Simulation summary

DFT (r2SCAN) run on triclinic CuAgGeS₃ (No. 1) finished: volume = 20 Å³ per atom
hybrid DFT (HSE06) run on monoclinic WMo₃S₂Te₆ (No. 8), neutral Mo-site vacancy (V_Mo) (site 3 of 3), 24-atom supercell, referenced to the pure elements (remark: doubtful: it includes the strain energy of another functional's geometry) finished: formation energy = 3.6 eV
rMS-RPBEl run on monoclinic HfSSe (No. 15), isolated sheet, 2 layers thick finished: electron affinity = 4.9 eV
DFT (r2SCAN) run on (101̄0)-oriented trigonal IrCo₄Pt surface (No. 164), 6.8-Å-thick slab finished: surface energy = 2.3 J/m²
MACE-MPA-0 (machine-learned potential) run on tetragonal YOs₂Si₂ (No. 139), neutral Si-site vacancy (V_Si), 25-atom supercell, referenced to the pure elements finished: formation energy = 3.9 eV
hybrid DFT (HSE06) run on Nb2CuAl3 (R-3m), Pb substituting for Al, 1 in 12 (remark: doubtful: it includes the strain energy of another functional's geometry) finished: substitution energy = 2.6 eV
DFT (LDA) run on Sc3Co2Zn3 (P-62m), neutral Zn-on-Sc antisite, 24-atom cell, from the pure elements (remark: doubtful: it includes the strain energy of another functional's geometry) finished: formation energy = 1.5 eV
optB86b-vdW run on TiTe5 (Cmcm), sheet, 1 layer (remark: doubtful) finished: work function = 4.5 eV